First-principles data

- orthorhombic CSe2 (Pnma, #62): LDA energy of formation 0.86 eV per atom
- tetragonal TiFe2Ga5 (I4/mmm, #139): r²SCAN energy of formation -0.22 eV per atom
- Ti5W4Ir (P4/mmm): LDA (remark: doubtful: it includes the strain energy of another functional's geometry) energy of formation -0.19 eV per atom
- monoclinic C8H18N2O4 (C2/m, #12): r2SCAN+D3(BJ)-ATM energy of formation -0.46 eV per atom